DFT results

Crystal & System & Functional & Remark & Charge-transition level (+1/0) above the valence band edge of bixbyite In$_{2}$O$_{3}$ [eV] \\
\hline
near-interface hydrogen interstitial in a-Al$_{2}$O$_{3}$/bixbyite-In$_{2}$O$_{3}$(001) & 0.6 Å from interface 2 in a-Al$_{2}$O$_{3}$, bonded to 1 O for q = +1 and to 2 Al for q = -1 & HISS & one site in one model; one charge is only metastable; the same calculation in HSE06 missed its lab check & 6.50 \\